With LAK on r²SCAN geometries, we obtain for an O atom (bonded to 1 In and 2 Ga; 3.62 Å from the defect) at an O vacancy holding two H (charge +2; as one H on metal and a hydroxyl; the missing O was bonded to 2 In and 1 Zn; nearest metals In at 1.9 Å, Zn at 2.3 Å, In at 2.6 Å, Ga at 2.9 Å and Ga at 3.3 Å) in amorphous In-Ga-Zn oxide (In:Ga:Zn = 3:2:1) (remark: such values missed their lab check; a learned potential made the glass) an oxygen-17 quadrupolar coupling C_Q of 5.08 MHz.
With harmonic transition-state theory on optB88-vdW//rev-vdW-DF2, we obtain for the dissociation of adsorbed Ti(CH₃)Cl₂ into adsorbed TiCl₂ and CH₃ on Si-terminated C49 TiSi₂(021) (lattice parameters a < c < b) (remark: the same calculation in rev-vdW-DF2 missed its lab check on barriers) a log10 of the backward rate constant in site⁻¹ s⁻¹ at 300 °C and unit coverages of 5.2.
With scalar-relativistic MP2, we obtain for a pair of neutral N and Ga atoms in vacuum (collision: head-on, energy: CM frame, electronic state: lowest found) (remark: not checked against measurements) a distance of closest approach at 1000 eV of 0.3796 Å and a distance of closest approach at 3000 eV of 0.2354 Å.
Calculations on a free-standing (0001) film of 4 cation layers cut from hexagonal (P-3m1) La2O3 (Miller indices referred to a 3.9 × 3.9 × 6.1 Å cell, 2×2 surface cell, 3 H₂O adsorbed per 53 Å² cell on each surface) with r²SCAN+rVV10 (remark: not checked against measurements; the film left that phase as it relaxed, and what it became depends on the search; the phase may yet survive in DFT; sensitive to the arrangement of H) yield a magnitude of the vacuum potential step across the slab of 0.00 eV.
Calculations on shear displacement of 1/2[11̄0] across the (111) slip plane in cubic indium arsenide (InAs) (space group F4̄3m) (cut between bilayers, i.e. shuffle set) with LDA on r²SCAN geometries (remark: not checked against measurements) yield a γ_usf, relaxed parallel as well as perpendicular to the slip plane of 687 mJ/m².
Calculations on an Al atom (in C4H10Al; bonded to 2 C, and to O and 2 Ir of the surface) of reacted AlEt3 (split into C4H10Al (on Ir and O) and C2H5 (on O)) on Ir(111), with a quarter layer of O in fcc hollows (2×2) (coverage 0.98 per nm²) with r²SCAN on r²SCAN+rVV10 geometries (remark: other products may be lower) yield an Al Bader charge (ground state) of 2.28 e, a final-state Bader charge of Al, including the core-hole charge of 2.01 e and a Bader electrons gained by the adsorbate upon core-hole creation (overestimates the charge transfer) of 1.06.
With r²SCAN+rVV10, we obtain for yttrium-doped Hf₀.₅Zr₀.₅O₂, monoclinic P21/c polymorph, 12.5% cation-site substitution, 3.12% of O sites vacant as compensation (ε_xx = ε_yy = -2% referred to the polar phase's (001) plane, this phase's own lowest-energy orientation, one SQS realization, Hf₁₄Zr₁₄Y₄O₆₂) an effective number of nearest neighbors of Y of 6.6, a mean bond length of yttrium atoms of 2.259 Å, an effective number of nearest neighbors of Hf of 6.4, a mean bond length of hafnium atoms of 2.100 Å, an effective number of nearest neighbors of Zr of 6.5 and a mean bond length of zirconium atoms of 2.117 Å.
With ωB97M-V//ωB97X-D3(BJ), we obtain for the gas-phase dissociative ionization e⁻ + MeN=CH2 → CH3NCH + H⁺ + 2 e⁻ (parent molecule: N-methylmethanimine) a thermochemical threshold at 0 K of 17.56 eV.
With GGA-PBEsol, we obtain for the S adatom on the (111) surface of cubic silver (Ag) (space group Fm3̄m) (step-bound S* with 1 Ag(foot), 2 Ag(edge) and 2 Ag(terrace) as bonded neighbors, 1 S* per 8.6 Å of close-packed B step (triangular microfacet), unreconstructed vicinal (332), 13.2 Å terraces) a height relative to the unrelaxed step edge of -0.36 Å, a lateral position relative to the bulk-terminated step edge (lower-terrace side positive) of 2.11 Å and a nearest S–Ag separation of 2.51 Å.
Calculations on the reaction OH* + imidazole → N2C3H3* + H2O on methylated amorphous SiO₂ with 2.8 × 10¹⁴ Si-CH₃/cm² and 1.4 × 10¹⁴ OH/cm² (SiOCH model) (A = 1.45 nm², P = 10 Pa) with transition-state theory on rev-vdW-DF2//r²SCAN+rVV10 (remark: this method missed its lab check on sticking probabilities; one patch of a glass that a learned potential made; the slab may have a lower form) yield an Arrhenius activation energy for reaction from the adsorbed state (250 °C) of 2.26 eV, a lg(k/s⁻¹) for the reaction starting from the adsorbed state, 250 °C of -8.9, a log k_b (base 10, backward reaction, s⁻¹) at 250 °C of -1.1 and a log10 of the reaction probability at 250 °C of -17.3.
With HSE, we obtain for interstitial W in wurtzite GaN (space group P63mc) (with the pure elements as reservoirs) (remark: a lower state may be missing; a hybrid suits this metal reservoir poorly; not checked against measurements) a formation energy (E_F = E_g/2) of 8.48 eV, a most stable charge state with the Fermi level at midgap of 2 e, a formation energy (charge +4, Fermi level at VBM) of 2.53 eV, a formation energy (charge +3, Fermi level at VBM) of 3.77 eV, a formation energy (charge +2, Fermi level at VBM) of 5.26 eV and a formation energy (charge 0, Fermi level at VBM) of 10.79 eV.
Calculations on polar orthorhombic HfO₂ with Si substituting for 6.25% of the cations (ε_xx = ε_yy = +2% referred to the polar phase's (111) plane, this phase's own lowest-energy orientation, one SQS realization, Hf₃₀Si₂O₆₄) with HSE06 on r²SCAN+rVV10 geometries (remark: not checked against measurements; the polar phase is strongly distorted; the best-oriented polar phase is strongly distorted) yield a highest occupied level relative to that of the polar Pca2_1 film, aligned at the anions of 0.00 eV and a CBM relative to the polar Pca21 film's CBM, anion-aligned of 0.00 eV.